DFT results

DFT-HSE06 run on CdFe2S4 (space group I-42m, tetragonal) finished: calculated least direct gap = 1.83 eV
DFT-HSE06 run on antifluorite Mg2Ge finished: calculated least direct gap = 1.75 eV; vs experimental value: smallest direct gap 1.64 eV (antifluorite, E0 transition at k = 0, tentative assignment, electroreflectance)
DFT-HSE06 run on K2CuTiO4 (space group P-4n2, tetragonal) finished: calculated least direct gap = 3.75 eV
DFT-HSE06 run on Bi2MnFeO6 (space group P1, triclinic) finished: calculated least direct gap = 2.30 eV
r2SCAN+U run on MgBe4O5 (space group Cmc2_1, orthorhombic) finished: calculated least direct gap = 5.33 eV
DFT-HSE06 run on CaAlIO6 (space group P312) finished: calculated least direct gap = 5.20 eV
r2SCAN+rVV10 run on (O2)Al2F8 (space group P21) finished: calculated least direct gap = 1.65 eV
DFT-r2SCAN run on Zr2RuO6 (space group P2_1/c, monoclinic) finished: calculated least direct gap = 0.50 eV
DFT-r2SCAN run on Na3Y2TiSe6 (space group P-3m1, trigonal) finished: calculated least direct gap = 0.73 eV, calculated band gap with spin-orbit coupling = 0.69 eV
DFT-HSE06 run on GeIrO4 (space group P2_1/c, monoclinic) finished: calculated least direct gap = 1.61 eV, density = 9.16 g/cm³
DFT-HSE06 run on Be7C2N2 (space group P-4m2) finished: calculated least direct gap = 2.77 eV
r2SCAN+U run on LaNi2O3(NO2) (space group P-1) finished: calculated least direct gap = 1.81 eV